DFT results

crystal, system, method, remark, result
amorphous In-Ga oxide (In:Ga = 1:2), "O atom (bonded to 1 In and 2 Ga; 3.34 Å from the defect) at an O vacancy (charge +2; the missing O was bonded to 2 Ga; nearest metals Ga at 1.9 Å, Ga at 2.7 Å, Ga at 2.8 Å, In at 2.8 Å and Ga at 3.1 Å)", r2SCAN meta-GGA, "not checked against measurements; a learned potential made the glass; without the cell's charged background, about 0.2 eV higher per unit of positive charge; with the core hole its sign may differ", "initial-state chemical shift of the O 1s binding energy from its mean in the defect-free film -0.09 eV; O 1s binding energy shift in the initial-state approximation, relative to the same atom without the defect 0.20 eV"
gaseous Cu(Me-amd)2⁻, "singlet, rearranged, anion of: bis(N,N'-dimethylacetamidinato)copper", ωB97X-D3(BJ), -, Cu Hirshfeld charge 0.33 e
bare (0001)-oriented Ru, "band of the skeletal bend at N bonded to two C and two Ru (mixed with the rock of CH3 bonded to N; symmetric Ru-N stretch of N bonded to two C and two Ru; the highest in wavenumber of 3 such; one mode per cell) at the reacting site before the step NMe2* → NMe* + CH3* (earlier: NMe2 is adsorbed alone), 1.0 nm² cell", rev-vdW-DF2, such values missed their lab check in r2SCAN+rVV10, harm. freq. 503 1/cm
ordered In0.5Ga0.5As, "Ga recoil, CuAu-ordered zinc blende structure, bonded to 4 As, 144-atom cell at 0 K, kicked along [-0.41 -1 -0.02], 41° from pointing at a bonded neighbour, on a line that passes 1.3 Å from the As atom 4.7 Å ahead, one trajectory after a recoil of 24.8 eV", RPBE on r2SCAN geometries, not checked against measurements, trajectory's peak potential energy above that of the defect-free crystal 17.15 eV